[r2SCAN+rVV10] tin niobium oxide SnNb2O5 in P2/c: ΔE_f = -2.50 eV atom⁻¹
[r²SCAN] yttrium ruthenium oxide YRu2O5 in Pnma: ΔE_f = -1.97 eV atom⁻¹
[r2SCAN+rVV10] manganese scandium sulfide Mn2Sc2S5 in C2221: ΔE_f = -1.71 eV atom⁻¹
[r²SCAN] gold aluminum silicide Au2Al3Si5 in P-3m1: ΔE_f = -0.16 eV atom⁻¹
[r²SCAN] TiCuSi in Pnma: ΔE_f = -0.57 eV atom⁻¹
[r²SCAN] rock-salt LaO in Fm-3m, no spin: ΔE_f = -3.06 eV atom⁻¹
[r2SCAN+rVV10] Co2PtS3 in P42/mmc: ΔE_f = -0.48 eV atom⁻¹
[r²SCAN] copper aluminum oxide Cu2Al2O5 in P2/c: ΔE_f = -2.03 eV atom⁻¹
[r2SCAN+U] zinc iron oxide Zn3FeO4 in P1: ΔE_f = -1.62 eV atom⁻¹
[r²SCAN] Ga2WN4 in I-42d: ΔE_f = -0.45 eV atom⁻¹
[r2SCAN+rVV10] Ga2SiTe5 in Pmmn: ΔE_f = -0.24 eV atom⁻¹
[r²SCAN] MgTaO3 in Pbcn, no spin: ΔE_f = -2.92 eV atom⁻¹
[r²SCAN] CuPtFeCrW4 in Pbcm: ΔE_f = -0.03 eV atom⁻¹
[r2SCAN+U] titanium vanadium oxide Ti2VO6 in Cc: ΔE_f = -3.01 eV atom⁻¹
[r2SCAN+rVV10] NiGaSbS4 in P-42m: ΔE_f = -0.21 eV atom⁻¹
[r²SCAN] scandium indium oxide ScIn3O3 in C2/m: ΔE_f = -1.94 eV atom⁻¹
[r2SCAN+U] MgCoPdO3 in P3m1: ΔE_f = -1.65 eV atom⁻¹
[GGA-PBEsol] lithium cobalt carbide LiCo3C in Pm-3m: ΔE_f = 0.04 eV atom⁻¹
[r2SCAN+U] scandium chromium oxide ScCrO4 in I41/amd: ΔE_f = -2.65 eV atom⁻¹
[r²SCAN] niobium carbide Nb3C in Pmn21: ΔE_f = -0.42 eV atom⁻¹
[r²SCAN] radium tin tungsten oxide RaSnWO6 in P-1: ΔE_f = -2.44 eV atom⁻¹
[r2SCAN+U] zinc manganese oxide Zn3Mn5O8 in Pmc21: ΔE_f = -1.86 eV atom⁻¹
[r²SCAN] iron gold silicide FeAuSi2 in Cc: ΔE_f = -0.13 eV atom⁻¹
[r2SCAN+rVV10] AuCuSeO4 in Imma: ΔE_f = -0.41 eV atom⁻¹